First-principles data

| Compound | Symmetry | System | Theory | Result | lab value |
|---|---|---|---|---|---|
| In2S2Se | I41md | - | DFT (r2SCAN) | crystallographic density D_x 3.961 g/cc; average nearest-neighbor distance 2.489 Å; lattice parameter a 7.402 Å; c 11.41 Å; average distance d_avg from Se to the 2 nearest atoms 2.531 Å | - |
| Cd6PtAg intermetallic | Amm2 | - | DFT (r2SCAN) | crystallographic density D_x 9.884 g/cc; average nearest-neighbor distance 2.761 Å; lattice parameter a 8.555 Å; unit cell dimension b 4.708 Å; c 8.154 Å; first-shell ⟨d⟩ at the Cd site 2.852 Å | - |
| magnesium aluminium oxide spinel | - | (110) in-plane biaxial strain of -2% | DFT (r2SCAN) | crystallographic density D_x 3.684 g/cc; average nearest-neighbor distance 1.895 Å; smallest first-neighbour distance of oxygen 1.889 Å; longest O bond length in the first coordination shell 1.927 Å; strain along the (110) plane normal 1.331 % | unstrained MgAl2O4 (spinel, Fd-3m): density 3.58 g/cm³ (transparent ceramic) |
| cesium copper sulfide CsCu3S2 | P-3m1 | - | DFT (r2SCAN) | crystallographic density D_x 3.931 g/cc; average nearest-neighbor distance 2.395 Å; lattice parameter a 5.315 Å; average of the 3 shortest interatomic distances from the S site 2.160 Å | - |
| W2S3Se | Imm2 | - | DFT (r2SCAN) | crystallographic density D_x 7.883 g/cc; average nearest-neighbor distance 2.430 Å; lattice parameter a 6.826 Å; unit cell dimension b 6.868 Å; c 9.756 Å; average of the 6 shortest interatomic distances from the W site 2.475 Å | - |
| LaHI2 | R3m | - | HSE06+D3 | crystallographic density D_x 5.354 g/cc; average nearest-neighbor distance 2.843 Å; lattice parameter a 4.211 Å; c 23.86 Å; average of the 6 shortest interatomic distances from the I site 3.256 Å | - |
| ordered Si2.5Ge0.5P4 | Cc | - | DFT (r2SCAN) | crystallographic density D_x 2.638 g/cc; average nearest-neighbor distance 2.239 Å; lattice parameter a 9.712 Å; unit cell dimension b 16.86 Å; c 7.086 Å; conventional unit-cell parameter β 90.46 degrees | - |
| ZrGaZn2 intermetallic | I4/mmm | - | DFT-PBEsol | crystallographic density D_x 7.341 g/cc; average nearest-neighbor distance 2.800 Å; lattice parameter a 3.960 Å; c 8.415 Å; average of the 12 shortest interatomic distances from the Zn site 2.859 Å | - |
| aluminum germanide Al8Ge | I4/mmm | - | DFT (r2SCAN) | crystallographic density D_x 3.310 g/cc; average nearest-neighbor distance 2.794 Å; lattice parameter a 8.606 Å; c 3.909 Å; average of the 12 shortest interatomic distances from the Ge site 2.853 Å | - |
| BaSrPb intermetallic | F-43m | - | DFT (r2SCAN) | crystallographic density D_x 5.041 g/cc; average nearest-neighbor distance 3.589 Å; lattice parameter a 8.288 Å; average of the 8 shortest interatomic distances from the Pb site 3.589 Å | - |
| barium iridium antimonide BaIr2Sb2 | I4/mmm | - | DFT-PBEsol | crystallographic density D_x 10.54 g/cc; average nearest-neighbor distance 2.785 Å; lattice parameter a 4.211 Å; c 13.60 Å; average of the 4 shortest interatomic distances from the Ir site 2.602 Å | - |
| Ni3Al | Fm-3m | - | DFT (r2SCAN) | crystallographic density D_x 7.665 g/cc; average nearest-neighbor distance 2.427 Å; lattice parameter a 5.604 Å; average of the 8 shortest interatomic distances from the Ni site 2.427 Å | Ni3Al (L12, Pm-3m): density 7.4 g/cm³ |
| K2Na2TiTe4 | C222 | - | hybrid DFT (HSE06) | crystallographic density D_x 3.003 g/cc; average nearest-neighbor distance 2.936 Å; lattice parameter a 7.034 Å; unit cell dimension b 14.72 Å; c 7.291 Å; average of the 14 shortest interatomic distances from the K site 4.238 Å | - |
| ordered ZnSe0.2Te0.8 | R-3m | - | DFT (r2SCAN) | crystallographic density D_x 6.755 g/cc; average nearest-neighbor distance 2.800 Å; lattice parameter a 3.971 Å; c 49.49 Å; average of the 6 shortest interatomic distances from the Zn site 2.825 Å | - |
| ordered Mg0.8Hg0.2O | C2/m | - | DFT (r2SCAN) | crystallographic density D_x 6.032 g/cc; average nearest-neighbor distance 2.087 Å; lattice parameter a 10.23 Å; unit cell dimension b 3.056 Å; c 7.665 Å; conventional unit-cell parameter β 119.8 degrees | - |
| BeRuTi2 intermetallic | P4/mmm | - | DFT-PBEsol | crystallographic density D_x 6.341 g/cc; average nearest-neighbor distance 2.597 Å; average distance d_avg from Be to the 8 nearest atoms 2.597 Å; average distance d_avg from Ru to the 8 nearest atoms 2.597 Å | - |